Within DFT (r2SCAN), Hf5MnSb3 (space group P6_3/mcm) is found to have a modulus of rigidity of 52 GPa and a Young modulus of 138 GPa.